Q: What does PBEsol on HSE06 bands with spin–orbit coupling give for GaAlPSb [Pmm2] (-1.2% uniaxial strain along [010]) (remark: doubtful)?
A: The mean transverse hole mobility μh (⊥ loading axis, T = 300 K) is 601.4 cm²/Vs.